First-principles data

Compound & Symmetry & Theory & Result \\
\hline
CaAgZn10 & Pmmm & r2SCAN meta-GGA & unscreened free-electron (Drude) plasma energy 5.74 eV; minimum Drude plasma frequency over polarization directions 5.09 eV; lowest-energy plasmon 11.21 eV; negative of the ratio of the real to the imaginary part of the permittivity at 633 nm 0.46; fraction of incident sunlight absorbed by an opaque specimen 27 %; visible light transmittance of a 10 nm film 17 % \\
Ni$_{2}$Pd$_{5}$ & C2/c, no. 15 & r2SCAN meta-GGA & resistivity × MFP, worst axis 14.4 ×10⁻¹⁶ Ω m²; transport spin polarisation 62 % \\
Rb$_{10}$Se$_{4}$S & I4/m, no. 87 & r2SCAN+rVV10 & stiffness coefficient c$_{11}$ 26.5 GPa; stiffness coefficient c$_{12}$ 12.2 GPa; stiffness coefficient c$_{13}$ 11.6 GPa; stiffness coefficient c$_{33}$ 27.2 GPa; stiffness coefficient c$_{44}$ 6.0 GPa; stiffness coefficient c$_{66}$ 6.7 GPa \\
Na$_{3}$Ag$_{3}$HgCl$_{8}$ & R-3m, no. 166 & r2SCAN meta-GGA & m$_{e}$* (∥ ab) 0.59 mₑ; electron effective mass along [001] 0.62 mₑ \\
CrTiGeO6 & P42nm & HSE06 hybrid DFT & calculated minimum direct band gap 2.06 eV \\
ScPt$_{2}$Ge & P6$_{3}$/mmc, no. 194 & r2SCAN meta-GGA & scandium electric field gradient (V$_{zz}$) -1.54 ×10²¹ V/m²; Sc-site field-gradient asymmetry parameter 0.00; magnitude of the Sc quadrupole coupling constant 8.20 MHz; highest nuclear quadrupole resonance frequency of scandium 1.76 MHz; germanium electric field gradient (V$_{zz}$) 11.3 ×10²¹ V/m²; Ge-site field-gradient asymmetry parameter 0.00 \\
Zr$_{3}$Ta$_{4}$ & I4/mmm, no. 139 & r2SCAN meta-GGA & R at λ = 450 nm 46 %; R at λ = 550 nm 54 %; R at λ = 633 nm 62 %; R at λ = 650 nm 64 % \\
CsI$_{2}$ & C2/m, no. 12 & r2SCAN+rVV10 & electron band mass 0.51 mₑ \\